[DD-PBE0 on HSE06 geometries] α-quartz SiO2 in P3221, Mg on Si's site next to Mg on Si's site, charge -1, spin 1/2, about C1 symmetry, nucleus: Si with 4 O at 1.56 to 1.64 Å, 3.88 Å from the atom with the most spin: N↑ − N↓ in the atom's Voronoi cell = 0.001 electrons
[r2SCAN+rVV10] hydroxylated α-Al2O3(0001) (15.3 bridging OH/nm²), band of the Mo-Cl stretch of Cl bonded to Mo (the lower in wavenumber of 2 such; one mode per cell) at the reacting site after the step O-MoCl4* + H2O → O-MoCl3(OH)* + HCl (earlier: MoCl5 binds at O-H and loses Cl as HCl), simulation cell of 1.4 nm² (remark: the product may have lower forms): average bond length for the stretching mode = 2.341 angstrom, Cartesian force constant of the bonded pair projected onto the bond axis = 9.7 eV/Å²
[HSE06] GaAs, N substituting for As adjacent to S substituting for As, charge 0, spin 1/2, about Cs symmetry, nucleus: S with 4 Ga at 2.42 to 2.72 Å, part of the defect, 2.72 Å from the atom with the most spin (remark: this charge is never the stable one; probably depends on the cell's size; the isotropic part lacks core polarization): ³³S principal hyperfine coupling constant of smallest magnitude = 70.8 MHz, ³³S HFC tensor principal component (intermediate in magnitude) = 72.8 MHz, largest-magnitude principal value of the ³³S hyperfine tensor = 79.6 MHz
[rev-vdW-DF2] AlH3F* → AlH3* + F* on the Al-terminated D0₂₃ ZrAl3(110) surface: aluminum-fluorine distance in the activated complex (bond being broken) = 2.51 angstrom, abs(ν_imag) at the TS, rigid slab = 93 cm⁻¹, net Bader charge on the adsorbate in the activated complex = -1.81 e, ZPE correction to the forward barrier = -0.01 eV